Relaxed structures from a DFT study of As on Si's site at the C core of the 90° Shockley partial in SiC (F-43m)

They can include metastable forms and reference structures, such as a clean host or a free molecule. Learned potentials proposed many of the starting structures, and made any amorphous part.

The defect in the perfect supercell (AsC288Si287, charge +1), relaxed in r2SCAN:
576
Lattice="16.0065 -15.0911 0 16.0065 15.0911 0 0 0 12.3218" pbc="T T T"
C 16.007 -13.204 0
Si 17.786 -12.576 0
C 12.45 -10.689 0
C 17.785 -10.69 0
Si 14.229 -10.06 0
Si 19.562 -10.062 0.001
C 8.893 -8.175 0
C 14.228 -8.175 0
C 19.563 -8.175 0
Si 10.671 -7.545 0
Si 16.006 -7.546 0
Si 21.337 -7.549 0.003
C 10.671 -5.66 0
C 16.006 -5.659 0
C 21.338 -5.66 0
Si 7.115 -5.031 0
Si 12.449 -5.031 0
Si 17.782 -5.03 0
Si 23.099 -5.022 0.024
C 7.114 -3.144 0
C 12.45 -3.145 0
C 17.784 -3.144 0
C 23.119 -3.143 0.001
C 28.458 -3.143 0.001
Si 3.56 -2.515 0
Si 8.893 -2.517 0
Si 14.227 -2.516 0
Si 19.559 -2.513 0.001
Si 24.884 -2.496 0.024
C 3.558 -0.629 0
C 8.893 -0.63 0
C 14.228 -0.629 0
C 19.563 -0.628 0
C 24.899 -0.624 0
C 30.236 -0.628 0
Si 0.004 0.002 0
Si 5.337 -0.002 0
Si 10.671 -0.003 0
Si 16.005 0 0
Si 21.338 0.003 0.001
Si 26.68 0.006 0.003
C 5.336 1.886 0
C 10.671 1.885 0
C 16.006 1.886 0
C 21.341 1.887 0
C 26.678 1.887 0
Si 7.114 2.511 0
Si 12.45 2.511 0
Si 17.784 2.515 0
Si 23.119 2.518 0
Si 28.457 2.518 0.001
C 7.114 4.401 0
C 12.45 4.401 0.001
C 17.785 4.402 0
C 23.12 4.402 0
Si 8.892 5.02 0.001
Si 14.23 5.027 0
Si 19.564 5.031 0
Si 24.899 5.032 0
C 8.892 6.915 0.001
C 14.228 6.917 0
C 19.564 6.917 0
Si 10.674 7.513 0.006
Si 16.01 7.545 0
Si 21.343 7.546 0
C 10.691 9.418 0.033
C 16.008 9.432 0.001
C 21.343 9.432 0
Si 12.482 10.069 0.005
Si 17.789 10.061 0
C 17.786 11.947 0
Si 14.238 12.581 0.001
Si 15.119 -12.575 1.54
C 15.118 -10.69 1.54
C 20.453 -10.69 1.54
Si 11.561 -10.06 1.54
Si 16.896 -10.061 1.54
C 11.561 -8.175 1.54
C 16.896 -8.175 1.54
C 22.231 -8.175 1.54
Si 8.004 -7.545 1.54
Si 13.339 -7.546 1.54
Si 18.672 -7.546 1.541
C 8.004 -5.66 1.54
C 13.339 -5.66 1.54
C 18.673 -5.659 1.54
C 24.009 -5.659 1.542
Si 9.782 -5.031 1.54
Si 15.116 -5.031 1.54
Si 20.446 -5.029 1.544
C 4.447 -3.144 1.54
C 9.782 -3.145 1.54
C 15.117 -3.144 1.54
C 20.451 -3.144 1.54
C 25.788 -3.143 1.542
Si 6.226 -2.516 1.54
Si 11.56 -2.517 1.54
Si 16.893 -2.515 1.54
Si 22.224 -2.51 1.546
Si 27.57 -2.509 1.545
C 0.89 -0.628 1.54
C 6.225 -0.629 1.54
C 11.56 -0.63 1.54
C 16.895 -0.629 1.54
C 22.23 -0.627 1.54
C 27.567 -0.628 1.54
Si 2.67 0 1.54
Si 8.004 -0.003 1.54
Si 13.338 -0.002 1.54
Si 18.672 0.001 1.54
Si 24.006 0.007 1.544
Si 29.348 0.003 1.541
C 2.668 1.886 1.54
C 8.004 1.886 1.54
C 13.339 1.886 1.54
C 18.674 1.887 1.54
C 24.009 1.888 1.54
C 29.346 1.887 1.54
Si 4.447 2.514 1.541
Si 9.782 2.511 1.541
Si 15.117 2.514 1.54
Si 20.451 2.517 1.54
Si 25.788 2.518 1.541
C 9.782 4.401 1.541
C 15.117 4.402 1.54
C 20.452 4.402 1.54
C 25.788 4.402 1.54
Si 6.223 5.027 1.541
Si 11.562 5.023 1.542
Si 16.897 5.03 1.54
Si 22.231 5.032 1.54
C 11.562 6.916 1.543
C 16.896 6.917 1.54
C 22.231 6.917 1.54
Si 7.999 7.541 1.545
Si 13.344 7.542 1.542
Si 18.676 7.546 1.54
C 13.341 9.431 1.543
C 18.675 9.432 1.54
Si 15.125 10.062 1.542
Si 20.455 10.061 1.54
C 15.118 11.948 1.541
Si 16.9 12.578 1.541
Si 25.777 -5.022 1.569
C 16.007 -13.205 3.08
Si 17.786 -12.576 3.081
C 12.45 -10.69 3.08
C 17.785 -10.69 3.08
Si 14.228 -10.06 3.081
Si 19.563 -10.062 3.081
C 8.893 -8.174 3.08
C 14.228 -8.175 3.08
C 19.563 -8.175 3.08
Si 10.671 -7.545 3.08
Si 16.006 -7.546 3.081
Si 21.339 -7.547 3.082
C 10.671 -5.66 3.08
C 16.006 -5.66 3.08
C 21.341 -5.659 3.081
Si 7.115 -5.031 3.081
Si 12.449 -5.031 3.08
Si 17.782 -5.03 3.081
Si 23.114 -5.028 3.086
C 7.115 -3.144 3.081
C 12.45 -3.145 3.08
C 17.784 -3.144 3.08
C 23.119 -3.143 3.081
C 28.456 -3.143 3.081
Si 3.56 -2.515 3.081
Si 8.893 -2.517 3.08
Si 14.227 -2.516 3.08
Si 19.559 -2.513 3.081
Si 24.895 -2.509 3.086
C 3.558 -0.629 3.081
C 8.893 -0.63 3.081
C 14.228 -0.629 3.08
C 19.563 -0.628 3.08
C 24.899 -0.627 3.081
C 30.235 -0.628 3.081
Si 0.003 0.002 3.081
Si 5.337 -0.001 3.081
Si 10.671 -0.003 3.081
Si 16.005 0 3.08
Si 21.339 0.003 3.081
Si 26.678 0.004 3.082
C 5.336 1.886 3.081
C 10.671 1.886 3.081
C 16.006 1.886 3.08
C 21.341 1.887 3.08
C 26.678 1.887 3.081
Si 7.114 2.512 3.081
Si 12.45 2.512 3.081
Si 17.784 2.515 3.081
Si 23.119 2.518 3.081
Si 28.457 2.517 3.081
C 7.114 4.401 3.081
C 12.45 4.401 3.081
C 17.785 4.402 3.08
C 23.12 4.402 3.08
Si 8.891 5.026 3.081
Si 14.23 5.028 3.081
Si 19.564 5.031 3.08
Si 24.899 5.032 3.081
C 8.893 6.916 3.081
C 14.228 6.917 3.081
C 19.564 6.917 3.081
Si 10.67 7.541 3.084
Si 16.009 7.545 3.081
Si 21.343 7.546 3.08
C 10.673 9.431 3.083
C 16.007 9.432 3.081
C 21.343 9.432 3.081
Si 12.454 10.064 3.084
Si 17.788 10.061 3.081
C 17.786 11.947 3.081
Si 14.232 12.579 3.081
Si 15.119 -12.575 4.621
C 15.118 -10.69 4.621
C 20.453 -10.69 4.621
Si 11.561 -10.06 4.621
Si 16.896 -10.061 4.621
C 11.561 -8.175 4.621
C 16.896 -8.175 4.621
C 22.231 -8.175 4.621
Si 8.004 -7.545 4.621
Si 13.339 -7.546 4.621
Si 18.672 -7.546 4.621
C 8.004 -5.66 4.621
C 13.339 -5.66 4.621
C 18.673 -5.659 4.621
C 24.01 -5.659 4.621
Si 9.782 -5.031 4.621
Si 15.116 -5.031 4.621
Si 20.448 -5.029 4.621
Si 25.785 -5.028 4.621
C 4.447 -3.144 4.621
C 9.782 -3.145 4.621
C 15.117 -3.144 4.621
C 20.451 -3.144 4.621
C 25.788 -3.143 4.621
Si 6.226 -2.516 4.621
Si 11.56 -2.517 4.621
Si 16.893 -2.515 4.621
Si 22.226 -2.511 4.621
Si 27.568 -2.511 4.621
C 0.89 -0.629 4.621
C 6.225 -0.629 4.621
C 11.56 -0.63 4.621
C 16.895 -0.629 4.621
C 22.23 -0.627 4.621
C 27.567 -0.628 4.621
Si 2.67 0 4.621
Si 8.004 -0.002 4.621
Si 13.338 -0.002 4.621
Si 18.672 0.001 4.621
Si 24.007 0.005 4.621
Si 29.347 0.003 4.621
C 2.668 1.886 4.621
C 8.004 1.886 4.621
C 13.339 1.886 4.621
C 18.674 1.887 4.621
C 24.009 1.888 4.621
C 29.346 1.887 4.621
Si 4.447 2.514 4.621
Si 9.782 2.512 4.621
Si 15.117 2.514 4.621
Si 20.451 2.517 4.621
Si 25.788 2.518 4.621
C 9.782 4.401 4.621
C 15.117 4.402 4.621
C 20.452 4.402 4.621
C 25.788 4.402 4.621
Si 6.223 5.028 4.621
Si 11.56 5.027 4.621
Si 16.897 5.03 4.621
Si 22.231 5.032 4.621
C 11.561 6.916 4.621
C 16.896 6.917 4.621
C 22.231 6.917 4.621
Si 8 7.543 4.621
Si 13.341 7.544 4.621
Si 18.676 7.546 4.621
C 13.339 9.432 4.621
C 18.675 9.432 4.621
Si 15.121 10.062 4.621
Si 20.455 10.061 4.621
C 15.118 11.948 4.621
Si 16.899 12.577 4.621
C 16.007 -13.205 6.161
Si 17.786 -12.576 6.161
C 12.45 -10.689 6.161
C 17.785 -10.69 6.161
Si 14.228 -10.06 6.161
Si 19.563 -10.062 6.161
C 8.893 -8.174 6.161
C 14.228 -8.175 6.161
C 19.563 -8.175 6.161
Si 10.671 -7.545 6.161
Si 16.006 -7.546 6.161
Si 21.339 -7.547 6.16
C 10.671 -5.66 6.161
C 16.006 -5.66 6.161
C 21.341 -5.659 6.161
Si 7.115 -5.031 6.161
Si 12.449 -5.031 6.161
Si 17.782 -5.03 6.16
Si 23.114 -5.028 6.155
C 7.115 -3.144 6.161
C 12.45 -3.145 6.161
C 17.784 -3.144 6.161
C 23.119 -3.143 6.16
C 28.457 -3.143 6.161
Si 3.559 -2.515 6.161
Si 8.893 -2.517 6.161
Si 14.227 -2.516 6.161
Si 19.559 -2.513 6.16
Si 24.895 -2.509 6.156
C 3.558 -0.629 6.161
C 8.893 -0.63 6.161
C 14.228 -0.629 6.161
C 19.563 -0.628 6.161
C 24.899 -0.627 6.161
C 30.235 -0.628 6.161
Si 0.003 0.002 6.161
Si 5.337 -0.001 6.161
Si 10.671 -0.003 6.161
Si 16.005 0 6.161
Si 21.339 0.003 6.16
Si 26.678 0.004 6.16
C 5.336 1.886 6.161
C 10.671 1.886 6.161
C 16.006 1.886 6.161
C 21.341 1.887 6.161
C 26.678 1.887 6.161
Si 7.114 2.512 6.161
Si 12.45 2.512 6.161
Si 17.784 2.515 6.161
Si 23.119 2.518 6.16
Si 28.457 2.517 6.161
C 7.114 4.401 6.161
C 12.45 4.401 6.16
C 17.785 4.402 6.161
C 23.12 4.402 6.161
Si 8.892 5.026 6.16
Si 14.23 5.028 6.161
Si 19.564 5.031 6.161
Si 24.899 5.032 6.161
C 8.892 6.917 6.161
C 14.228 6.917 6.16
C 19.564 6.917 6.161
Si 10.67 7.541 6.158
Si 16.009 7.545 6.161
Si 21.343 7.546 6.161
C 10.673 9.431 6.159
C 16.007 9.432 6.16
C 21.343 9.432 6.161
Si 12.454 10.064 6.158
Si 17.788 10.061 6.161
C 17.786 11.947 6.161
Si 14.232 12.579 6.16
Si 15.119 -12.575 7.701
C 15.118 -10.689 7.701
C 20.453 -10.69 7.701
Si 11.561 -10.06 7.701
Si 16.896 -10.061 7.701
C 11.561 -8.175 7.701
C 16.896 -8.175 7.701
C 22.231 -8.175 7.701
Si 8.004 -7.545 7.701
Si 13.339 -7.546 7.701
Si 18.672 -7.546 7.7
C 8.004 -5.66 7.701
C 13.339 -5.66 7.701
C 18.673 -5.659 7.701
C 24.009 -5.659 7.7
Si 9.782 -5.031 7.701
Si 15.116 -5.031 7.701
Si 20.446 -5.029 7.697
Si 25.777 -5.022 7.673
C 4.447 -3.144 7.701
C 9.782 -3.145 7.701
C 15.117 -3.144 7.701
C 20.451 -3.144 7.701
C 25.788 -3.143 7.7
Si 6.226 -2.516 7.701
Si 11.56 -2.517 7.701
Si 16.893 -2.515 7.701
Si 22.224 -2.51 7.696
Si 27.57 -2.509 7.697
C 0.89 -0.628 7.701
C 6.225 -0.629 7.701
C 11.56 -0.63 7.701
C 16.895 -0.629 7.701
C 22.23 -0.627 7.701
C 27.567 -0.628 7.701
Si 2.67 0 7.701
Si 8.004 -0.003 7.701
Si 13.338 -0.002 7.701
Si 18.672 0.001 7.701
Si 24.006 0.007 7.698
Si 29.348 0.003 7.7
C 2.668 1.886 7.701
C 8.003 1.886 7.701
C 13.339 1.886 7.701
C 18.674 1.887 7.701
C 24.009 1.888 7.701
C 29.346 1.887 7.701
Si 4.447 2.514 7.701
Si 9.782 2.511 7.701
Si 15.117 2.514 7.701
Si 20.451 2.517 7.701
Si 25.788 2.518 7.7
C 9.782 4.401 7.701
C 15.117 4.402 7.701
C 20.452 4.402 7.701
C 25.788 4.402 7.701
Si 6.223 5.027 7.7
Si 11.562 5.023 7.699
Si 16.897 5.03 7.701
Si 22.231 5.032 7.701
C 11.562 6.916 7.698
C 16.896 6.917 7.701
C 22.231 6.917 7.701
Si 7.999 7.541 7.697
Si 13.344 7.542 7.7
Si 18.676 7.546 7.701
C 13.341 9.431 7.698
C 18.675 9.432 7.701
Si 15.125 10.062 7.699
Si 20.455 10.061 7.701
C 15.118 11.948 7.701
Si 16.9 12.578 7.701
C 16.007 -13.204 9.241
Si 17.786 -12.576 9.241
C 12.45 -10.689 9.241
C 17.785 -10.69 9.241
Si 14.229 -10.06 9.241
Si 19.562 -10.062 9.241
C 8.893 -8.175 9.241
C 14.228 -8.175 9.241
C 19.563 -8.175 9.241
Si 10.671 -7.545 9.241
Si 16.006 -7.546 9.241
Si 21.337 -7.549 9.238
C 10.671 -5.66 9.241
C 16.006 -5.659 9.241
C 21.338 -5.66 9.242
Si 7.115 -5.031 9.241
Si 12.449 -5.031 9.241
Si 17.782 -5.03 9.241
Si 23.098 -5.022 9.218
C 7.114 -3.144 9.241
C 12.45 -3.145 9.241
C 17.784 -3.144 9.241
C 23.119 -3.143 9.241
C 28.458 -3.143 9.241
Si 3.56 -2.515 9.241
Si 8.893 -2.517 9.241
Si 14.227 -2.516 9.241
Si 19.559 -2.513 9.241
Si 24.884 -2.497 9.218
C 3.558 -0.629 9.241
C 8.893 -0.63 9.241
C 14.228 -0.629 9.241
C 19.563 -0.628 9.241
C 24.899 -0.624 9.242
C 30.235 -0.628 9.241
Si 0.004 0.002 9.241
Si 5.337 -0.002 9.241
Si 10.671 -0.003 9.241
Si 16.005 0 9.241
Si 21.338 0.003 9.241
Si 26.68 0.007 9.238
C 5.336 1.886 9.241
C 10.671 1.885 9.241
C 16.006 1.886 9.241
C 21.341 1.887 9.241
C 26.678 1.888 9.241
Si 7.114 2.511 9.241
Si 12.45 2.511 9.241
Si 17.784 2.515 9.241
Si 23.119 2.518 9.241
Si 28.457 2.518 9.241
C 7.114 4.401 9.241
C 12.45 4.401 9.241
C 17.785 4.402 9.241
C 23.12 4.402 9.241
Si 8.892 5.02 9.24
Si 14.23 5.027 9.241
Si 19.564 5.031 9.241
Si 24.899 5.032 9.241
C 8.892 6.915 9.241
C 14.228 6.917 9.241
C 19.564 6.917 9.241
Si 10.674 7.513 9.236
Si 16.01 7.545 9.241
Si 21.343 7.546 9.241
C 10.691 9.418 9.208
C 16.008 9.432 9.241
C 21.342 9.432 9.241
Si 12.482 10.069 9.236
Si 17.789 10.061 9.241
C 17.786 11.947 9.241
Si 14.238 12.581 9.24
Si 15.12 -12.574 10.782
C 15.118 -10.689 10.782
C 20.452 -10.69 10.782
Si 11.561 -10.06 10.782
Si 16.896 -10.061 10.782
C 11.561 -8.175 10.782
C 16.896 -8.174 10.782
C 22.228 -8.175 10.782
Si 8.004 -7.545 10.782
Si 13.339 -7.546 10.782
Si 18.672 -7.546 10.781
C 8.004 -5.66 10.782
C 13.339 -5.66 10.782
C 18.673 -5.659 10.782
C 23.971 -5.673 10.782
Si 9.782 -5.031 10.782
Si 15.116 -5.031 10.782
Si 20.446 -5.028 10.782
As 25.788 -5.03 10.782
C 4.447 -3.144 10.782
C 9.782 -3.145 10.782
C 15.117 -3.144 10.782
C 20.452 -3.143 10.782
C 25.788 -3.102 10.782
Si 6.226 -2.516 10.782
Si 11.56 -2.517 10.782
Si 16.893 -2.515 10.782
Si 22.224 -2.51 10.782
Si 27.595 -2.497 10.782
C 0.89 -0.628 10.782
C 6.225 -0.629 10.782
C 11.56 -0.63 10.782
C 16.895 -0.629 10.782
C 22.231 -0.628 10.782
C 27.567 -0.624 10.782
Si 2.67 0 10.782
Si 8.004 -0.003 10.782
Si 13.338 -0.002 10.782
Si 18.672 0.001 10.782
Si 24.005 0.007 10.782
Si 29.351 0.006 10.782
C 2.668 1.886 10.782
C 8.003 1.885 10.782
C 13.339 1.886 10.782
C 18.674 1.887 10.782
C 24.009 1.888 10.782
C 29.346 1.888 10.782
Si 4.447 2.513 10.782
Si 9.782 2.509 10.782
Si 15.117 2.514 10.782
Si 20.451 2.517 10.782
Si 25.788 2.518 10.782
C 9.782 4.4 10.782
C 15.117 4.402 10.782
C 20.452 4.402 10.782
C 25.788 4.402 10.782
Si 6.222 5.023 10.782
Si 11.562 5.02 10.782
Si 16.897 5.03 10.782
Si 22.231 5.032 10.782
C 11.561 6.915 10.782
C 16.896 6.917 10.782
C 22.231 6.917 10.782
Si 7.996 7.513 10.782
Si 13.345 7.541 10.782
Si 18.676 7.546 10.782
C 13.341 9.432 10.782
C 18.675 9.432 10.782
Si 15.128 10.063 10.782
Si 20.455 10.061 10.782
C 15.119 11.948 10.782
Si 16.901 12.578 10.782
